Calculated properties

Task: estimate the PET-MAD-S 1.6 (machine-learned potential) result for Cs2CaMgF6 (#225).
Answer: isotropic aggregate VP 5.012 km/s, polycrystalline transverse sound velocity 2.864 km/s and ΘD (elastic) 373.4 K

Task: estimate the HISS result for VCuAl2 (#123).
Answer: electronic density of states near the Fermi level (within about 0.2 eV) 0.169 states/eV per atom, average electron speed at the Fermi level 6.785 10⁵ m/s, Voigt–Reuss–Hill shear modulus 94.53 GPa, Young's modulus E in the Hill approximation 233.2 GPa, elastic stiffness constant C11 262.1 GPa and elastic stiffness constant C12 83.32 GPa